| Formula | Space group | System | Functional | Result |
|---|---|---|---|---|
| TiTaAl4 | P2/m | (100) surface, 18.1 Å film | LDA | surface energy 1.97 J/m2 |
| MgCdS<sub>2</sub> | P3m1 | neutral interstitial O (O<sub>i</sub>), 36 atoms per supercell | PBE | computed widest gap near the Fermi level 1.908 eV; computed gap between filled and empty levels 1.908 eV |